First-principles data

DFT-HSE06 predicts that O_i near the o-Hf0.5Zr0.5O2(100)/a-Al2O3 interface (0.6 Å into the orthorhombic Hf0.5Zr0.5O2 from interface 1, bonded to 1 Hf + 1 O + 1 Zr at charge 0, bonded to 2 Al + 1 Hf + 1 Zr at charge -2) (remark: one site in one model; a metastable level; the defect moves or rebonds away from this site; this method missed its lab check) has a trap energy above the o-Hf0.5Zr0.5O2 valence band maximum, 0/-1 transition of 3.05 eV, an ε(0/-1) below the CBM of orthorhombic Hf0.5Zr0.5O2 of 2.52 eV, a trap energy E_T − E_V for the 0/-1 transition, with respect to the a-Al2O3 valence band of 2.73 eV and a trap level (0/-1) below E_C of a-Al2O3 of 2.71 eV.
DFT-HSE06 predicts that Si_Hf near the o-Hf0.5Zr0.5O2(100)/a-SiO2 interface (6.3 Å into orthorhombic Hf0.5Zr0.5O2 from interface 1, site bonded to 7 O) (remark: one site in one model; this method missed its lab check) has a trap energy above the o-Hf0.5Zr0.5O2 valence band maximum, 0/-2 transition of 5.01 eV, an ε(0/-2) below the CBM of orthorhombic Hf0.5Zr0.5O2 of 0.55 eV, a trap energy E_T − E_V for the 0/-2 transition, with respect to the a-SiO2 valence band of 5.67 eV and a trap level (0/-2) below E_C of a-SiO2 of 1.80 eV.